[PBE0-D3(BJ)] gas-phase reaction SiF3(dmp) → SiF3 + dmp, dmp: 3-dimethylaminopropyl: r(Si-C), leaving ligand, reactant geometry = 1.869 Å, r(Si-N), leaving ligand, reactant geometry = 2.266 Å, total bond order to the leaving ligand (Wiberg-Mayer analysis) = 1.08, QTAIM charge of the leaving ligand in the reactant = -0.59 e, vertical bond dissociation energy, electronic energy only = 510 kJ mol⁻¹
[r2SCAN meta-GGA] Cu at the (112̄4)[11̄00] symmetric tilt grain boundary of hcp Ru, Ru-site substitution, d = 2.6 Å from the GB plane, GB area per solute 0.65 nm² (remark: this method missed its lab check): segregation energy relative to a substitutional site in bulk Ru (negative = favorable segregation) = -0.05 eV